Simulation summary

HISS predicts that O_i in a-InGaZnO4 (quench rate 3 K/ps) (at a site where it rests at charge 0 as a peroxide ion, with O bonded to Ga at 1.89 Å, Zn at 2.01 Å, Ga at 2.27 Å, and O bonded to Ga at 1.96 Å, Zn at 2.26 Å, Fermi level at the conduction band minimum, against ½O2) (remark: a learned potential made the glass; not checked against measurements, and a related check on crystals missed; a single hole may be bound too weakly; one site in one model) has a formation energy in charge state -1 of -0.43 eV.
ωB97M-V//r2SCAN+rVV10 with a CCSD(T) cluster correction gives the etch step (*O)3SiF + HF(g) + H2O(g) → (*O)2SiF2 + *OH + H2O(g) (HF breaking the Si-O back bond, with H2O as the proton's relay) on amorphous SiO2 with 4.1 OH per nm² (at a site where one Si atom starts bonded to F at 1.59, O at 1.60, O at 1.62, O at 1.63 Å, 1.45 nm² cell) (remark: not checked against measurements; a better way to the gas may need less; one patch of a glass that a learned potential made; one site of one small amorphous model; the reference surface relaxed to a lower form; the surface is metastable, as it has a lower form) a desorption energy of the gaseous reaction product of 0.57 eV.
r2SCAN+rVV10 gives bis(ethylcyclopentadienyl)ruthenium adsorbed on a full inhibitor layer of methanethiol (bound by MeSH → CH3S* + ½ H2; 6.1 per nm²) on Cu (111), bare (1.48 nm² cell) a nearest-neighbour distance from the molecule's H to inhibitor S of 2.83 Å, a height of the precursor Ru atom above the topmost heavy atom of the undisturbed layer of 3.3 Å and a net molecular charge in the adsorbed state (Bader partitioning) of 0.01 e.
LAK on r2SCAN geometries gives a Ga atom (bonded to 4 O; to 5 O without the defect; 2.91 Å from the defect) at interstitial H (charge -1; as a hydroxyl; nearest metals In at 2.4 Å, In at 2.5 Å, Ga at 2.9 Å, Ga at 2.9 Å and In at 3.1 Å) in a-In–Ga–Zn–O with cation ratio In:Ga:Zn = 4:2:3 (remark: such values missed their lab check; a learned potential made the glass; it may ionize in a larger cell; metals trap two of the electrons, and in HSE06 such forms are almost never as stable as charge +1; includes a lasting rearrangement of the glass; the sign means little, as η is near 1) a ⁷¹Ga quadrupole coupling constant (C_Q) of 16.7 MHz.
ωB97M-V//ωB97X-D3(BJ) gives gaseous SiMe2(OH)2 (name: dihydroxydimethylsilane) a weight of C-centered 2p orbitals in the vertical-ionization hole orbital of 55 %, a weight of O-centered 2p orbitals in the vertical-ionization hole orbital of 25 %, a weight of Si-centered 3p orbitals in the vertical-ionization hole orbital of 7 %, a weight of H-centered 1s orbitals in the vertical-ionization hole orbital of 6 % and an rms radius of the orbital vacated by ionization without geometry relaxation of 1.9 Å.
harmonic transition-state theory on RPBE//rev-vdW-DF2 gives the reaction Sc(acac)* → Sc(CH3C(O)CHC(CH2)O)* + H* on Al/Sc-terminated Al3Sc(111) (acac: acetylacetonate) a lg(k_fwd/s⁻¹) at 200 °C of 1.2, a lg(k_fwd/s⁻¹) at 300 °C of 3.2, a lg(k_fwd/s⁻¹) at 400 °C of 4.6 and a log10 kb (s⁻¹ per site, unit coverages) at 300 °C of 6.8.
r2SCAN-D4/SMD//B3LYP-D4 gives the aqueous cleavage of the Si-F bond of Si(OSiH3)(OH)2-F (a cluster model of fluorinated SiO2) by acid hydrolysis with H3O⁺ (3 further explicit waters, etchant at 1 mol/L, associative path) (remark: this method missed its lab check; probably too high, as the hydronium must stay beside the bond) a Gibbs free energy of association of the separated reactants into the reactant complex at 25 °C of 27.0 kJ/mol, a Gibbs free energy of the first transition state (Si-O bond formation) relative to the separated reactants at 25 °C of 64.4 kJ/mol, a G(first intermediate, adduct) − G(separated reactants) at 25 °C of 58.8 kJ/mol, a ΔG‡(TS2, H transfer) measured from the separated reactants at 25 °C of 73.7 kJ/mol, a G(INT2, adduct) − G(separated reactants) at 25 °C of 70.6 kJ/mol and a G_rel of the 3rd TS (Si–F bond scission with H transfer, T = 25 °C, zero at isolated reactants) of 92.9 kJ/mol.
r2SCAN+rVV10 predicts that SiCl4 on GaN(10-10) with every surface Ga bonded to one F and every surface N bonded to one H (coverage 1.01 per nm², reacted: split into SiFCl3 (with F from the surface, unbound) and Cl (on Ga), 1 Si-Cl bond opened) (remark: not checked against measurements; other products may be lower) has a reactive chemisorption energy, gas-phase reference (negative = exothermic) of -1.43 eV.
r2SCAN+rVV10 predicts that the reaction B-C + H2O → B-OH + H-C of one molecule with one B-C bond in amorphous SiBCN with 8 at.% H (Si28B24N54C8H10 model) (at one 1.55 Å bond picked as typical, with the attacked B bonded to 2 N and 1 C, and the leaving C to 2 B and 2 Si at angles of 99°, 111° and 118° to the bond) (remark: this method missed its lab check on reaction energies; the glass is a bond-switching model; this glass's gap and easiest reactions may be those of defects) has a ΔE_rxn (vs. free molecule + empty glass, negative = favourable) of -0.21 eV.
RPBE//rev-vdW-DF2 gives SiBr2N(CH3)2* on Si-terminated TaSi2(10-12) (remark: the same calculation in rev-vdW-DF2 missed its lab check) a formation energy w.r.t. CH4(g), NH3(g), SiH4(g), HBr(g) and H2(g) of 0.16 eV.
r2SCAN with half a core hole predicts that an O atom (neighbours In at 2.12 Å (which has 6 O), Zn at 2.14 Å (5 O), In at 2.16 Å (5 O), Zn at 2.17 Å (5 O)) in a-In–Ga–Zn–O with cation ratio In:Ga:Zn = 1:1:2 (defect-free, quenched sample 2, 1 eV broadening, energy scale calibrated to ZnO's measured peak) (remark: not checked against measurements; a learned potential made the glass) has an O K-edge XAS peak cross-section (1st of 2 peaks) of 1.07 Mb and a X-ray absorption cross-section σ at the 2nd of 2 O K-edge peaks of 0.41 Mb.
scalar-relativistic r2SCAN predicts that the Fe + Xe system (two neutral atoms in free space) (lowest electronic state found, spin-unrestricted) has a number of excess majority-spin electrons at a distance of 2.2 Å of 4, a number of excess majority-spin electrons at a distance of 2.4 Å of 4, a number of excess majority-spin electrons at a distance of 2.6 Å of 4, a number of excess majority-spin electrons at a distance of 2.8 Å of 4, a number of excess majority-spin electrons at a distance of 3 Å of 4 and a number of excess majority-spin electrons at a distance of 3.25 Å of 4.
ωB97M-V//ωB97X-D3(BJ) predicts that gaseous CuCl(NMe3) (name: chloro(trimethylamine)copper) (remark: not checked against measurements; the ion is at best metastable) has a VDE (anion) of 0.59 eV.
ωB97X-D3(BJ) gives the metathesis reaction RhCl(CO)2 + AlH3 → RhH(CO)2 + AlH2Cl in the gas phase an internuclear separation of the reacting Rh–Cl bond in the first reactant of 2.24 Å, a Rh-Cl Mayer BO (reacting bond, reactant 1) of 0.84, a Hirshfeld atomic charge on rhodium in reactant 1 of 0.27 e, a reacting Al-H bond distance in reactant 2 of 1.59 Å, a Mayer bond order (MBO) of the reactive Al–H bond in the second reactant of 0.95 and a Hirshfeld charge on Al in the second reactant of 0.49 e.
B2GP-PLYP-D3(BJ)//ωB97X-D3(BJ) predicts that dissociative electron attachment to gas-phase AsFBr yielding AsF⁻ + Br (remark: not checked against measurements) has a thermochemical threshold at 0 K of 1.75 eV.
LAK on r2SCAN geometries gives an O atom (bonded to 3 Ga at 1.83 to 1.98 Å) (the lower in coupling of 2 such) in amorphous gallium zinc oxide with an atomic Ga:Zn ratio of 2:1 (defect-free, quenched sample 2) (remark: such values missed their lab check; a learned potential made the glass) a ¹⁷O C_Q of 3.96 MHz.